According to PET-OMAD-S (machine-learned potential), RbLiZnO₂ (P3m1, #156) has a stiffness matrix element C44 of 40.39 GPa, a Poisson's ratio (Voigt–Reuss–Hill average) of 0.252, an isotropic aggregate V_P of 5.218 km s⁻¹, a transverse acoustic velocity v_T in polycrystalline form of 3.006 km s⁻¹ and a θ_D from the mean sound velocity of 419.5 K. According to SevenNet-0 (machine-learned potential), ErSeF (P4/nmm) has a stiffness matrix element C44 of 34.14 GPa, a Poisson's ratio (Voigt–Reuss–Hill average) of 0.317, an isotropic aggregate V_P of 4.015 km s⁻¹, a transverse acoustic velocity v_T in polycrystalline form of 2.079 km s⁻¹ and a θ_D from the mean sound velocity of 266.8 K. At the PET-OMat-S (machine-learned potential) level, Zn₄Ag₃ (I4/mmm, #139) shows a stiffness matrix element C44 of 39.95 GPa, a Poisson's ratio (Voigt–Reuss–Hill average) of 0.374, an isotropic aggregate V_P of 3.589 km s⁻¹, a transverse acoustic velocity v_T in polycrystalline form of 1.608 km s⁻¹ and a θ_D from the mean sound velocity of 213.9 K. At the PET-MAD-S 1.6 (machine-learned potential) level, ZrIn₂Ga (I4/mmm, #139) shows a stiffness matrix element C44 of 53.97 GPa, a Poisson's ratio (Voigt–Reuss–Hill average) of 0.239, an isotropic aggregate V_P of 4.359 km s⁻¹, a transverse acoustic velocity v_T in polycrystalline form of 2.551 km s⁻¹ and a θ_D from the mean sound velocity of 308.0 K. At the PET-OMat-S (machine-learned potential) level, MgIr2Sn2 (P-3m1) shows a stiffness matrix element C44 of 50.44 GPa, a Poisson's ratio (Voigt–Reuss–Hill average) of 0.310, an isotropic aggregate V_P of 4.094 km s⁻¹, a transverse acoustic velocity v_T in polycrystalline form of 2.148 km s⁻¹ and a θ_D from the mean sound velocity of 266.5 K. At the PET-OMat-S (machine-learned potential) level, CsK₂Cu₃As₂ (R3̄m, #166) shows a stiffness matrix element C44 of 14.78 GPa, a highest Γ-point phonon frequency of the simulation cell of 277.8 1/cm, a ΔE_mix vs. R3̄m K₃Cu₃As₂ and R3̄m Cs₃Cu₃As₂ of -15.24 meV atom⁻¹, a Poisson's ratio (Voigt–Reuss–Hill average) of 0.294, an isotropic aggregate V_P of 2.972 km s⁻¹ and a transverse acoustic velocity v_T in polycrystalline form of 1.605 km s⁻¹. At the PET-OMat-S (machine-learned potential) level, CGe2Si7 (R3m) shows a stiffness matrix element C44 of 54.42 GPa, a Poisson's ratio (Voigt–Reuss–Hill average) of 0.236, an empirical-model Hv of 8.416 GPa, an isotropic aggregate V_P of 7.218 km s⁻¹, a transverse acoustic velocity v_T in polycrystalline form of 4.243 km s⁻¹ and a θ_D from the mean sound velocity of 524.9 K. According to SevenNet-0 (machine-learned potential), TiNbC (R-3m) has a stiffness matrix element C44 of 39.74 GPa, a Poisson's ratio (Voigt–Reuss–Hill average) of 0.307, an isotropic aggregate V_P of 6.139 km s⁻¹, a transverse acoustic velocity v_T in polycrystalline form of 3.238 km s⁻¹ and a θ_D from the mean sound velocity of 448.1 K. At the HSE06 level, CsInH4 (F-43m) shows a stiffness matrix element C44 of 3.06 GPa, a Poisson's ratio (Voigt–Reuss–Hill average) of 0.249, an isotropic aggregate V_P of 2.004 km s⁻¹, a transverse acoustic velocity v_T in polycrystalline form of 1.159 km s⁻¹ and a θ_D from the mean sound velocity of 133.3 K. According to PET-OMAD-S (machine-learned potential), NbRhAg₂ (P4/mmm, #123) (with the lattice vectors of NbRhCo₂) has a stiffness matrix element C44 of 257.0 GPa, a Poisson's ratio (Voigt–Reuss–Hill average) of 0.398, an isotropic aggregate V_P of 7.030 km s⁻¹, a transverse acoustic velocity v_T in polycrystalline form of 2.895 km s⁻¹ and a θ_D from the mean sound velocity of 420.2 K. At the PET-OMat-S (machine-learned potential) level, TiPtAg (I4mm) shows a stiffness matrix element C44 of 72.14 GPa and a Poisson's ratio (Voigt–Reuss–Hill average) of 0.328. At the PET-MAD-S 1.6 (machine-learned potential) level, Cd₂Be₃S₃Se₂ (R3m, #160) shows a stiffness matrix element C44 of 26.19 GPa, a Poisson's ratio (Voigt–Reuss–Hill average) of 0.296, an isotropic aggregate V_P of 5.039 km s⁻¹, a transverse acoustic velocity v_T in polycrystalline form of 2.713 km s⁻¹ and a θ_D from the mean sound velocity of 334.9 K. At the SevenNet-l3i5+D3(BJ) (machine-learned potential) level, ordered InP₀.₂As₀.₈ (I4̄m2, #119) shows a stiffness matrix element C44 of 27.34 GPa, a Poisson's ratio (Voigt–Reuss–Hill average) of 0.321, an empirical-model Hv of 3.415 GPa, an isotropic aggregate V_P of 3.995 km s⁻¹, a transverse acoustic velocity v_T in polycrystalline form of 2.053 km s⁻¹ and a θ_D from the mean sound velocity of 225.4 K. According to PET-OMAD-S (machine-learned potential), BaSrAg₂Zn₂ (P3̄m1, #164) has a stiffness matrix element C44 of 16.24 GPa, a Poisson's ratio (Voigt–Reuss–Hill average) of 0.303, an isotropic aggregate V_P of 3.199 km s⁻¹, a transverse acoustic velocity v_T in polycrystalline form of 1.699 km s⁻¹ and a θ_D from the mean sound velocity of 190.0 K. According to PET-OMat-S (machine-learned potential), LuTaC₂ (R3̄m, #166) has a stiffness matrix element C44 of 179.6 GPa, a Poisson's ratio (Voigt–Reuss–Hill average) of 0.201, an isotropic aggregate V_P of 5.942 km s⁻¹, a transverse acoustic velocity v_T in polycrystalline form of 3.637 km s⁻¹ and a θ_D from the mean sound velocity of 513.6 K. At the PBEsol level, Ca₃NiAl₃Si₂ (P6̄2m, #189) shows a stiffness matrix element C44 of 72.81 GPa, a Poisson's ratio (Voigt–Reuss–Hill average) of 0.206, an isotropic aggregate V_P of 6.891 km s⁻¹, a transverse acoustic velocity v_T in polycrystalline form of 4.192 km s⁻¹ and a θ_D from the mean sound velocity of 516.2 K. At the PET-OMAD-S (machine-learned potential) level, Cd3Pt4Cu (I4/mmm) shows a stiffness matrix element C44 of 70.21 GPa, a Poisson's ratio (Voigt–Reuss–Hill average) of 0.360, an isotropic aggregate V_P of 3.917 km s⁻¹, a transverse acoustic velocity v_T in polycrystalline form of 1.834 km s⁻¹ and a θ_D from the mean sound velocity of 244.8 K. According to SevenNet-0 (machine-learned potential), RuNiCu (I4mm, #107) has a stiffness matrix element C44 of 75.72 GPa, a Poisson's ratio (Voigt–Reuss–Hill average) of 0.375, an isotropic aggregate V_P of 4.931 km s⁻¹, a transverse acoustic velocity v_T in polycrystalline form of 2.208 km s⁻¹ and a θ_D from the mean sound velocity of 321.9 K. According to PET-OMat-S (machine-learned potential), Ta₄C₂SiGe (P6̄m2, #187) has a stiffness matrix element C44 of 158.6 GPa, a Poisson's ratio (Voigt–Reuss–Hill average) of 0.274, an isotropic aggregate V_P of 5.338 km s⁻¹, a transverse acoustic velocity v_T in polycrystalline form of 2.977 km s⁻¹ and a θ_D from the mean sound velocity of 408.9 K. At the PBEsol level, ordered Ge₀.₁₂₅Si₀.₈₇₅C (F4̄3m, #216) shows a stiffness matrix element C44 of 235.6 GPa, a Poisson's ratio (Voigt–Reuss–Hill average) of 0.173, an empirical-model Hv of 27.42 GPa, an isotropic aggregate V_P of 11.29 km s⁻¹, a transverse acoustic velocity v_T in polycrystalline form of 7.105 km s⁻¹ and a θ_D from the mean sound velocity of 1062 K. According to EAM (force field), Ti₃TaMoAl (I4/mmm, #139) (remark: doubtful: it relaxed to a cell whose proportions differ from the given one's by over 8%) has a stiffness matrix element C44 of 74.69 GPa, a Poisson's ratio (Voigt–Reuss–Hill average) of 0.334, an isotropic aggregate V_P of 5.100 km s⁻¹, a transverse acoustic velocity v_T in polycrystalline form of 2.546 km s⁻¹ and a θ_D from the mean sound velocity of 328.6 K. At the MACE-MPA-0 (machine-learned potential) level, ordered ScP₀.₅Sb₀.₅ (P4/mmm, #123) shows a stiffness matrix element C44 of 36.46 GPa, a Poisson's ratio (Voigt–Reuss–Hill average) of 0.235, an isotropic aggregate V_P of 5.566 km s⁻¹, a transverse acoustic velocity v_T in polycrystalline form of 3.276 km s⁻¹ and a θ_D from the mean sound velocity of 384.0 K. According to PBEsol, In5As3Sb2 (I-4m2) has a stiffness matrix element C44 of 30.51 GPa, a Poisson's ratio (Voigt–Reuss–Hill average) of 0.298, an empirical-model Hv of 3.513 GPa, an isotropic aggregate V_P of 3.783 km s⁻¹, a transverse acoustic velocity v_T in polycrystalline form of 2.030 km s⁻¹ and a θ_D from the mean sound velocity of 215.6 K. According to MACE-MPA-0 (machine-learned potential), CsYIn₂I₆ (R3, #146) has a stiffness matrix element C44 of 3.37 GPa, a highest Γ-point phonon frequency of the simulation cell of 131.6 1/cm and a Poisson's ratio (Voigt–Reuss–Hill average) of 0.362. According to PET-OMAD-S (machine-learned potential), Mo₂RuAg (P4mm, #99) has a stiffness matrix element C44 of 7.71 GPa and a Poisson's ratio (Voigt–Reuss–Hill average) of 0.449. According to LDA, NaIBr₂ (R3̄m, #166) has a stiffness matrix element C44 of -2.22 GPa. At the PET-MAD-S 1.6 (machine-learned potential) level, In₅AlAs₃Sb₃ (P3m1, #156) shows a stiffness matrix element C44 of 20.20 GPa, a Poisson's ratio (Voigt–Reuss–Hill average) of 0.301, an empirical-model Hv of 3.436 GPa, an isotropic aggregate V_P of 3.858 km s⁻¹, a transverse acoustic velocity v_T in polycrystalline form of 2.057 km s⁻¹ and a θ_D from the mean sound velocity of 218.6 K. According to HSE06, TiCoGe (P6₃/mmc, #194) has a stiffness matrix element C44 of 70.79 GPa, a Poisson's ratio (Voigt–Reuss–Hill average) of 0.311, an isotropic aggregate V_P of 6.231 km s⁻¹, a transverse acoustic velocity v_T in polycrystalline form of 3.264 km s⁻¹ and a θ_D from the mean sound velocity of 462.2 K. According to HSE12, Co₃CuN (Pm3̄m, #221) has a stiffness matrix element C44 of 86.85 GPa, a largest local spin magnetic moment μ_spin of 1.983 μ_B, a Poisson's ratio (Voigt–Reuss–Hill average) of 0.285, an isotropic aggregate V_P of 6.380 km s⁻¹, a transverse acoustic velocity v_T in polycrystalline form of 3.499 km s⁻¹ and a θ_D from the mean sound velocity of 528.2 K. At the PBEsol level, HfZrSi₂As₂ (P4mm, #99) shows a stiffness matrix element C44 of 76.67 GPa, a ħω_p (directional average) of 4.981 eV, an unscreened plasma energy in the basal plane of 5.833 eV, a bare c-axis plasma frequency ω_p,c of 2.525 eV, a product of resistivity and electron mean free path, averaged over directions of 15.15 10⁻¹⁶ Ω m² and an ab-plane ρ × λ of 11.22 10⁻¹⁶ Ω m². According to PET-OMAD-S (machine-learned potential), Pb3Sn3S2Se4 (P-3m1) has a stiffness matrix element C44 of 43.54 GPa, a Poisson's ratio (Voigt–Reuss–Hill average) of 0.307, an isotropic aggregate V_P of 3.426 km s⁻¹, a transverse acoustic velocity v_T in polycrystalline form of 1.808 km s⁻¹ and a θ_D from the mean sound velocity of 202.0 K. According to PET-OMAD-S+D3(BJ) (machine-learned potential), CaSbAsO₆ (P312, #149) has a stiffness matrix element C44 of 52.12 GPa, a Poisson's ratio (Voigt–Reuss–Hill average) of 0.276, an isotropic aggregate V_P of 6.305 km s⁻¹, a transverse acoustic velocity v_T in polycrystalline form of 3.506 km s⁻¹ and a θ_D from the mean sound velocity of 503.7 K.